DFT results

crystal, space group, method, volume [Å3/atom]
MgTa2O5, Cmc21, r2SCAN, 11.2